Calculated properties

At the r2SCAN level, interstitial-type O defect near the boundary of non-crystalline Al2O3 on non-crystalline InGaZn4O7 (site in a-Al2O3 at 5.4 Å from interface no. 2, bound to 1 O in the +2 state and to 4 Al in the -2 state) (remark: one site in one model; shallow levels aren't counted; the defect moves or rebonds away from this site; its depth differs with its charge) shows a q(EF = E_VBM), a-InGaZn4O7 of 0.00 e and a most stable charge state when EF lies at the CBM of a-InGaZn4O7 of -2 e.